Calculated properties

LAK on r²SCAN geometries run on amorphous In-Ga mixed oxide with a molar In-to-Ga ratio of 1:2, O atom (bonded to 2 In and 2 Ga at 1.87 to 2.51 Å), defect-free, melt-quenched sample 5 (remark: such values missed their lab check; a learned potential made the glass) finished: ¹⁷O quadrupolar coupling constant C_Q = 4.38 MHz
HSE06 on r²SCAN geometries run on amorphous mixed oxide of indium, gallium and zinc in the atomic proportions 2:3:1, O atom (bonded to 3 Ga; 3.51 Å from the defect) at an O vacancy (charge 0; the missing O was bonded to 1 In and 2 Ga; nearest metals Ga at 1.5 Å, In at 1.9 Å, Ga at 2.4 Å, Ga at 3.3 Å and Ga at 3.7 Å) (remark: such values missed their lab check; a learned potential made the glass) finished: ¹⁷O quadrupolar coupling constant C_Q = 5.30 MHz
HSE06 on r²SCAN geometries run on InGaZnO4 quenched into the amorphous state at 3 K ps⁻¹, O atom (bonded to 1 In, 1 Ga and 2 Zn; 3.27 Å from the defect) at an O vacancy (charge 0; the missing O was bonded to 2 In and 1 Ga; nearest metals In at 1.4 Å, In at 2.3 Å, Ga at 2.4 Å, In at 3.1 Å and Zn at 3.2 Å) (remark: such values missed their lab check; a learned potential made the glass) finished: ¹⁷O quadrupolar coupling constant C_Q = 3.17 MHz
LAK on r²SCAN geometries run on amorphous Ga-Zn mixed oxide with a molar Ga-to-Zn ratio of 1:1, O atom (bonded to 3 Ga; 2.56 Å from the defect) at interstitial H (charge -1; as a hydroxyl; nearest metals Zn at 2.5 Å, Ga at 2.6 Å, Ga at 2.6 Å, Zn at 2.7 Å and Zn at 2.9 Å) (remark: such values missed their lab check; a learned potential made the glass; metals trap two of the electrons) finished: ¹⁷O quadrupolar coupling constant C_Q = 5.78 MHz
HSE06 on r²SCAN geometries run on amorphous mixed oxide of indium, gallium and zinc in the atomic proportions 1:1:2, O atom (bonded to 4 Zn; 3.08 Å from the defect) at an O vacancy (charge 0; the missing O was bonded to 2 Ga and 1 Zn; nearest metals Ga at 1.5 Å, Ga at 1.7 Å, Zn at 2.0 Å, Zn at 3.5 Å and Ga at 3.6 Å) (remark: such values missed their lab check; a learned potential made the glass) finished: ¹⁷O quadrupolar coupling constant C_Q = 2.07 MHz
LAK on r²SCAN geometries run on amorphous Ga-Zn mixed oxide with a molar Ga-to-Zn ratio of 2:1, O atom (bonded to 2 Ga and 1 Zn; 3.63 Å from the defect) at interstitial H (charge -1; as a hydroxyl; nearest metals Ga at 2.3 Å, Zn at 2.5 Å, Ga at 2.7 Å, Zn at 2.8 Å and Ga at 2.9 Å) (remark: such values missed their lab check; a learned potential made the glass; metals trap two of the electrons) finished: ¹⁷O quadrupolar coupling constant C_Q = 3.52 MHz
LAK on r²SCAN geometries run on amorphous mixed oxide of indium, gallium and zinc in the atomic proportions 1:3:6, O atom (bonded to 1 Ga and 2 Zn; 3.08 Å from the defect) at an O vacancy holding one H (charge +1; as H on metal; the missing O was bonded to 1 Ga and 3 Zn; nearest metals Zn at 1.8 Å, Zn at 1.8 Å, Zn at 2.7 Å, Zn at 2.9 Å and Ga at 2.9 Å) (remark: such values missed their lab check; a learned potential made the glass; includes a lasting rearrangement of the glass) finished: ¹⁷O quadrupolar coupling constant C_Q = 4.89 MHz
LAK on r²SCAN geometries run on amorphous mixed oxide of indium, gallium and zinc in the atomic proportions 1:4:1, O atom (bonded to 1 In and 2 Ga; 2.43 Å from the defect) at an O vacancy holding two H (charge +2; as one H on metal and a hydroxyl; the missing O was bonded to 2 Ga and 1 Zn; nearest metals Ga at 1.9 Å, Ga at 2.2 Å, Zn at 2.6 Å, Ga at 3.0 Å and Ga at 3.6 Å) (remark: such values missed their lab check; a learned potential made the glass) finished: ¹⁷O quadrupolar coupling constant C_Q = 4.59 MHz